Computed values

Crystal  Theory  Enthalpy of formation [eV atom⁻¹]
orthorhombic perovskite YScO₃  PBE0  -3.7